Calculated properties

Task: estimate the HSE06 ΔSCF on r2SCAN geometries result for fluorine on the oxygen site paired with germanium on the zirconium site in m-zirconia (charge -1, on the O site with 3 Zr at 2.05 to 2.16 Å, atom: F with 2 Zr at 2.08 to 2.21 Å, 1 Ge at 2.38 Å and 1 O at 2.47 Å, part of the defect) (remark: such values missed their lab check, which had only other elements).
Answer: F 1s core-level shift with respect to F_O in the +1 charge state -1.26 eV